Q: What does LAK on r2SCAN geometries give for an O atom (bonded to 1 In, 1 Ga and 2 Zn; 2.92 Å from the defect) at interstitial H (charge -1; as a hydroxyl; nearest metals Zn at 2.4 Å, Zn at 2.4 Å, Zn at 2.5 Å, In at 2.7 Å and Ga at 2.8 Å) in non-crystalline InGaZnO4 (remark: such values missed their lab check; a learned potential made the glass; metals trap two of the electrons, and in HSE06 such forms are almost never as stable as charge +1; includes a lasting rearrangement of the glass)?
A: The NQCC C_Q for ¹⁷O is 3.76 MHz.